Computed values

- Sm₃FeAlS₇ [P6₃], (112̄1) slab: DFT (r2SCAN) (remark: may be polar) E_surf 0.75 J/m²
- SnTe [Pnma], (100) surface: r2SCAN+rVV10 E_surf 0.25 J/m²
- Fe₅Ga₃Ge₂ [P4/mmm], (201) slab: DFT (r2SCAN) E_surf 1.15 J/m²
- tolovkite (IrSbS) [P213], (211) surface: DFT (r2SCAN) (remark: may be polar) E_surf 1.57 J/m²
- kagome Fe3Sn2 [R-3m], (10-11) surface: r2SCAN+rVV10 E_surf 1.32 J/m²
- Cd3SiO5 [P4/nmm], (101) surface: DFT (r2SCAN) (remark: may be polar) E_surf 1.51 J/m²
- Y₂Hf₂N₃ [C2/m], (201̄) slab: DFT (r2SCAN) E_surf 1.91 J/m²
- LaRhHg [Cmcm], (101) slab: DFT (r2SCAN) E_surf 0.80 J/m²
- Fe₈Al [I4/mmm], (210) slab: DFT (r2SCAN) E_surf 2.40 J/m²
- C₆O₃N₆ [P2₁], (001) slab: r2SCAN+D4 E_surf 0.12 J/m²
- chalcopyrite CuAlS2 [I-42d], (110) surface: r2SCAN+rVV10 E_surf 0.78 J/m²
- NaCaP [P-62m], (20-21) surface: DFT (r2SCAN) E_surf 0.75 J/m²
- Ti5In4Ga [P4/mmm], (105) surface: DFT (r2SCAN) E_surf 1.15 J/m²
- Ti₃Mo₃B₄ [Amm2], (013) slab: DFT (r2SCAN) E_surf 3.33 J/m²
- MnFeAl [P63/mmc], (11-24) surface: DFT (r2SCAN) (remark: perhaps lowered by a distortion) E_surf 1.91 J/m²
- Hf7SiO16 [P1], (101) surface: DFT (r2SCAN) E_surf 1.26 J/m²
- KCl₅ [Cm], (010) slab: r2SCAN+rVV10 E_surf 0.14 J/m²
- PbCdF₆ [R3̄], (011̄2) slab: DFT (r2SCAN) E_surf 0.35 J/m²
- Mg2Rh5GeB2 [P4/mbm], (110) surface: DFT (r2SCAN) E_surf 1.77 J/m²
- ZnInAsSe [P4̄m2], (001) slab: r2SCAN+rVV10 E_surf 0.57 J/m²
- Zr₆PtSb₂ [P6̄2m], (112̄1) slab: DFT (r2SCAN) E_surf 1.62 J/m²
- K₄Sr(CN₂)₃ [Im3̄m], (321) slab: r2SCAN+rVV10 E_surf 0.79 J/m²
- AgGa₂Te₃I [Cm], (001) slab: DFT (r2SCAN) (remark: may be polar) E_surf 0.27 J/m²
- V2Mo2C3 [C2/m], (101) surface: DFT (r2SCAN) E_surf 2.02 J/m²